Computed values

formula & symmetry & method & remark & result \\
\hline
molybdenum sulfide selenide & Pnnm, orthorhombic & r²SCAN & - & E$_{form}$ -0.86 eV per atom \\
Lu2Sc2O4(OH)2Se & R3m & G0W0 with spin-orbit coupling & - & calculated bandgap energy 2.89 eV \\
Pm$_8$Al$_3$N$_6$ & P2$_1$/m, monoclinic & r²SCAN & 4f moments left out & net magnetic moment μ 0.00 μ_B/atom \\
Ru$_2$ZrGe (210) surface & Fm$\bar{3}$m, cubic & r²SCAN+rVV10 & - & γ$_{surf}$ 2.73 J m⁻² \\